Calculated properties

PET-OMat-S (machine-learned potential) gives Ag1 Cu3 In3 Sn1 (Pmm2, orthorhombic) a V/N of 19.3 Å3/atom.

Measurements on HfC (phase not stated) find a mean surface energy of 2.13 J/m² (1723 K, multiphase equilibrium). RPBE gives the (001) surface of rock-salt HfC (Fm-3m) (9.3 Å film) (remark: doubtful: it includes the strain energy of another functional's geometry) a surface energy of 1.65 J m-2.

DFT-PBE gives ordered Sn<sub>0.25</sub>Ge<sub>0.75</sub> (P-4m2, tetragonal) a lattice parameter a of 4.231 angstrom and a unit-cell edge length c of 6.007 angstrom.

PET-OMAD-S+D3(BJ) (machine-learned potential) gives S1 Se2 Zn3 (Cmc2<sub>1</sub>, orthorhombic) a V/N of 20.6 Å3/atom.